crystal, space group, case, method, result
Ga₃PAs₂, P3m1, using the In₃PAs₂ cell parameters, PET-MAD-S 1.6 (machine-learned potential), Voigt–Reuss–Hill shear modulus 31.89 GPa; E_VRH 66.97 GPa; elastic constant C11 68.82 GPa; elastic constant C12 4.15 GPa; elastic constant C13 1.44 GPa; elastic constant C33 71.55 GPa
ordered Mg₀.₅Zn₀.₅Te, P4̄m2, -, DFT (PBEsol), Voigt–Reuss–Hill shear modulus 16.13 GPa; E_VRH 43.01 GPa; elastic constant C11 69.77 GPa; elastic constant C12 21.75 GPa; elastic constant C13 35.74 GPa